Simulation summary

Hf0.5Zr0.5O2 (polar orthorhombic Pca2₁) doped with Ba on 6.25% of the cation sublattice and charge-balanced by vacancies on 3.12% of O sites, (111) film with ε_xx = ε_yy = -2% in the film plane, one Hf15Zr15Ba2O62 SQS supercell, homogeneous reversal via space group Pbcm, O atoms traversing the cation planes by HSE06 on r2SCAN+rVV10 geometries (remark: not checked against measurements) → polarization switching barrier 126.8 meV per formula unit
Hf0.5Zr0.5O2 (polar orthorhombic Pca2₁) doped with La on 12.5% of the cation sublattice and charge-balanced by vacancies on 3.12% of O sites, (001) film with ε_xx = ε_yy = +2% in the film plane, one Hf14Zr14La4O62 SQS supercell, homogeneous reversal via space group Pbcm, O atoms traversing the cation planes by DFT (r2SCAN) (remark: not checked against measurements; the polar phase is strongly distorted; includes an atom's hop to another site) → polarization switching barrier 175.6 meV per formula unit, energy difference between the reversed and initial states at fixed dopant positions 44.2 meV per formula unit, spontaneous polarization P_s (half the switched charge along c) 79.2 μC/cm²
wurtzite GaN with 4.17% of the anions replaced by P, zero stress, Ga48P2N46 supercell, homogeneous polarization switching via the layered hexagonal phase by DFT-LDA (remark: not checked against measurements) → polarization switching barrier 505.2 meV per formula unit, energy difference between the reversed and initial states at fixed dopant positions 0.0 meV per formula unit, spontaneous polarization P_s (half the switched charge along c) 134.0 μC/cm²
polar orthorhombic (Pca21) Hf0.5Zr0.5O2 with Se on 3.12% of the anion sites, stress-free, one quasi-random Hf16Zr16O62Se2 cell, uniform polarization reversal through the tetragonal structure by r2SCAN+rVV10 (remark: not checked against measurements; the tetragonal structure is distorted) → polarization switching barrier 97.5 meV per formula unit, energy difference between the reversed and initial states at fixed dopant positions 5.7 meV per formula unit, spontaneous polarization P_s (half the switched charge along c) 62.0 μC/cm²